Calculated properties

Calculations on interstitial hydrogen in amorphous indium gallium zinc oxide (In:Ga:Zn = 1:4:1) (simulation cell of 174 atoms, sample ID 5, Fermi level at the conduction band bottom, energies vs. ½H₂) with HSE06 (remark: a learned potential made the glass; not checked against measurements) yield a formation energy at the energetically preferred site for a hydroxyl beside a pair of trapped electrons, net charge -1 of 0.10 eV.

With r²SCAN on HSE06 geometries, we obtain for a vacancy of B next to interstitial H in BN in F-43m (charge 0, spin 1, about C3v symmetry, nucleus: N with 3 B at 1.51 to 1.53 Å, with the most spin, mean of 3 alike) (remark: in a test radical the isotropic part was over 25% off the all-electron value) an a_iso(¹⁴N) of 25.7 MHz and a ¹⁴N dipolar HFCC A_dip (A∥ = A_iso + 2A_dip) of 13.5 MHz.

With r²SCAN-D4/SMD//B3LYP-D4, we obtain for water-induced Ge–O bond scission in aqueous Ge(OH)₃-OGe(OH)₃ (a molecular model of GeO₂) (+4 explicit H2O, pure H2O, associative) (remark: this method missed its lab check; in ωB97M-V/SMD it lies below a neighboring minimum, so is no barrier from that side) a Gibbs free energy of the first transition state (Ge-O bond formation) relative to the separated reactants at 25 °C of 14.0 kJ/mol, a TS2 free energy referenced to the free reactants (H-transfer step, T = 25 °C) of 19.4 kJ/mol, a ΔG‡ for H transfer via TS3 measured from the separated reactants at 25 °C of 22.6 kJ/mol and a Gibbs free energy of the fourth transition state (Ge-O bond cleavage) relative to the separated reactants at 25 °C of 20.3 kJ/mol.

Calculations on an O atom (bonded to 3 In; 2.01 Å from the defect) at interstitial H (charge -1; as a hydroxyl; nearest metals Zn at 2.5 Å, Zn at 2.7 Å, In at 2.7 Å, In at 3.0 Å and In at 3.0 Å) in amorphous In-Zn oxide (In:Zn = 2:1) with LAK on r²SCAN geometries (remark: such values missed their lab check; a learned potential made the glass; the structure isn't a minimum in HSE06; it may ionize in a larger cell; metals trap two of the electrons, and in HSE06 such forms are almost never as stable as charge +1; includes a lasting rearrangement of the glass) yield a ¹⁷O NMR quadrupolar coupling parameter C_Q of 3.41 MHz.

Calculations on the reaction O-H* + SiMe2(NMe2)2 → O-SiMe2(NMe2)* + HNMe2 (first ligand exchange) on amorphous SiO₂ with 4.1×10¹⁴ OH/cm² (1.45 nm² supercell) with HSE06-D3(BJ)//r²SCAN+rVV10 (remark: r2SCAN+rVV10 missed its lab check on barriers; a higher saddle may lie on the way; one patch of a glass that a learned potential made; other bonds change too; the path ends above the lowest product, and the step's own rise may be far lower; the saddle covers only a later part of the step) yield an energetic span δE, max(Ej − Ei) with state j after state i, desorption included of 0.80 eV.

With PBEsol at r²SCAN's lattice, we obtain for the B_Al-Mg_Al complex in wurtzite AlN (q = 0, point group Cs) a defect bond length d_B-N (shortest) of 1.474 Å.

With r²SCAN on r²SCAN+rVV10 geometries, we obtain for a C atom (in C4H10Ga; bonded to 3 H and C; 2.2 Å above the adsorbate-free surface's top heavy atom) of the adsorbed product of the step GaEt3 → GaEt2* + Et* on bare monoclinic HfO2(-111) (coverage 0.76 per nm²) (remark: the product may have lower forms) a net Bader charge of the carbon atom in the ground state of 0.05 e, a Bader charge of C with the core hole (hole charge included) of -1.07 e and an increase in the adsorbate's Bader electron population with the core hole (an overestimate of the charge transfer) of 0.13.

Calculations on indium at the Σ13 (314̄0)[0001] symmetric tilt boundary of hexagonal close-packed Ru (most favorable segregation site, 1 solute per 0.83 nm²) with r2SCAN yield a distance from the In solute to the nearest Ru atom of 2.72 Å, a QTAIM charge of the In solute of 0.62 e and a Voronoi polyhedral volume of the In solute atom of 16.9 Å³.

Calculations on an O atom (bonded to 2 Ga and 1 Zn; 2.78 Å from the defect) at an O vacancy holding one H (charge +1; as H on metal; the missing O was bonded to 2 Ga and 1 Zn; nearest metals Ga at 1.8 Å, Ga at 1.9 Å, Zn at 2.6 Å, Zn at 2.9 Å and Ga at 3.3 Å) in amorphous Ga-Zn oxide (Ga:Zn = 1:1) with HSE06 on r²SCAN geometries (remark: such values missed their lab check; a learned potential made the glass) yield a ¹⁷O NMR quadrupolar coupling parameter C_Q of 4.20 MHz.

With transition-state theory with Eckart tunneling on ωB97M-V//ωB97X-D3(BJ), we obtain for the gas-phase reaction Sn(CH₃)₄ + HBr → Sn(CH₃)₃Br + CH₄ (remark: this method missed its lab check on rates) a log10(k∞/cm³ molecule⁻¹ s⁻¹) at 100 °C of -23.7, a log10(k∞/cm³ molecule⁻¹ s⁻¹) at 200 °C of -21.4, a log10(k∞/cm³ molecule⁻¹ s⁻¹) at 300 °C of -19.9 and a log10(k∞/cm³ molecule⁻¹ s⁻¹) at 400 °C of -18.8.

Calculations on the Cl_O-Ge_Al complex in α-Al₂O₃ in No. 167 (charge +1, spin 1/2, about C1 symmetry, nucleus: O with 3 Al at 1.86 to 1.97 Å and 1 Ge at 2.21 Å, 2.21 Å from the atom with the most spin) with HSE06 (remark: this charge is never the stable one) yield an isotropic ¹⁷O hyperfine constant A_iso of -33.4 MHz, a ¹⁷O anisotropic hfi parameter (A∥ − a)/2 of -8.44 MHz, a net spin within the atom's Voronoi cell of 0.051 electrons, a s-projected spin magnetization within the atom's PAW sphere of 0.004 electrons and a p-projected spin magnetization within the atom's PAW sphere of 0.039 electrons.

With RPBE//r²SCAN+rVV10, we obtain for the reaction Cd* + F* + HI(g) → CdI* + HF(g) at a top Cd atom (originally bonded to 7 F) on CdF2(111) (1.50 nm² cell) (remark: not checked against measurements) a ligand uptake energy (negative = exothermic) of -0.85 eV.